At the PBE+U level, the (0001) face of InCu3O2 [R-3m] (film thickness 6.5 Å) shows a valence band maximum below the vacuum level of 4.83 eV.